FrYTe2 [P63/mmc, #194], on the lattice of FrScTe2 by HSE12s -> calculated energy gap 1.7 eV